DFT results

## SiO2 on Si0.75Ge0.25(001) biaxially strained to the Si lattice constant, Si atom (bonded to 3 Si at 2.34 to 2.35 Å and 1 Ge at 2.41 Å; 2.4 Å from the defect's centre; 7.5 Å into the Si0.75Ge0.25 from the interface) at interstitial H (charge -1; 8.7 Å into the Si0.75Ge0.25 from the interface) in a stack
HSE06 ΔSCF results
remark: atoms' shifts narrowly missed their lab check; one small model of the interface; the alloy is an ordered stand-in; the frozen core made Si's shifts 12% too large in test molecules
Si 2p BE shift (reference: mean line position inside defect-free Si0.75Ge0.25): -0.40 eV

## Si3N4/Al0.25Ga0.75N (polar faces), Si atom (bonded to 4 N at 1.74 to 1.91 Å; 4.1 Å from the defect's centre; 2.2 Å into the amorphous Si3N4 from the interface at the metal face (0001) of Al0.25Ga0.75N) at a Ga dangling bond (backed by three N) (charge +1; 1.1 Å into the Al0.25Ga0.75N from the interface at the metal face (0001) of Al0.25Ga0.75N) in a stack
r2SCAN ΔSCF on HSE06 geometries results
remark: atoms' shifts narrowly missed their lab check; one small model of the interface; the frozen core made Si's shifts 12% too large in test molecules
Si 2p core-level shift (CLS) referenced to the same atom in the defect-free cell: 0.34 eV